Simulation summary

With HISS, we obtain for Cd3Ag [Cmmm, orthorhombic] a computed bandgap energy of 0.00 eV. With HSE06 hybrid DFT, we obtain for Sn7Ge4Si [P3m1] a computed bandgap energy of 0.00 eV. Calculations on LuCuOS [R-3m, rhombohedral] with DD-RSH-CAM yield a computed Eg (direct) of 3.337 eV. With r2SCAN meta-GGA, we obtain for Rb4HCl3 [Cmmm, orthorhombic] (pressure: 6 GPa) a maximum first-shell H–neighbour separation r_max of 2.880 Å and a (V − V0)/V0 of -20.70 %. Calculations on rubidium zinc chloride (Rb2ZnCl4) [I4/mmm, tetragonal] with DFT (PBEsol) (remark: doubtful: two programs disagree under PBEsol) yield a static dielectric constant κ of 12.3. Calculations on platinum (Pt) [P6_3/mmc, hexagonal] with DFT (PBEsol) yield a bulk resistivity × MFP, basal plane of 3.707 10⁻¹⁶ Ω m², an out-of-plane (c-axis) ρλ product of 7.995 10⁻¹⁶ Ω m² and a total energy with respect to the face-centered cubic phase of 30.14 meV per atom. Calculations on Sr2ZrAlO6 [Fm-3m] with PET-OMAD-S (machine-learned potential) yield an atomic volume of 12.3 A^3/atom. With PBEsol+DMFT, we obtain for LaGdLu2Co4Si4 [Imm2, orthorhombic] a largest persistent d-electron local moment in the paramagnet of 0.201 μB, a largest instantaneous d-shell magnetic moment of 1.393 μB and a quasiparticle mass enhancement of 1.206. Calculations on MgBr2 [R-3m] with rev-vdW-DF2 (remark: without LO-TO splitting) yield a highest Γ-point phonon frequency of 297 cm-1. With rev-vdW-DF2, we obtain for LaGeS [P4/nmm, tetragonal] a density of states within about 0.2 eV of the Fermi energy of 0.485 states/eV per atom. Calculations on ordered PdIn0.25Ga0.75Sn [P-43m, cubic] with r2SCAN meta-GGA yield a formation energy from the elements of -0.39 eV per atom. With MACE-MPA-0 (machine-learned potential), we obtain for ordered Zr1.5Ti0.5N2O [Amm2, orthorhombic] an atomic volume of 17.2 A^3/atom. With DFT (PBEsol), we obtain for ScPtAg2 [P4/mmm, tetragonal] (pressure: 10 GPa) a computed bandgap energy of 0.00 eV. Calculations on ordered In0.6Al0.4Sb0.6As0.4 [R3m, rhombohedral] (pressure: 1.5 GPa) with DFT (PBEsol) yield a density of states within about 0.2 eV of the Fermi energy of 0.035 states/eV per atom. Calculations on ordered Ga0.5Al0.5BSb2 [Amm2, orthorhombic] with SevenNet-l3i5 (machine-learned potential) yield an atomic volume of 23.8 A^3/atom. Calculations on Hg2AgInSe4 [I-42m] with PET-OMAD-S (machine-learned potential) yield a bulk modulus K of 51 GPa.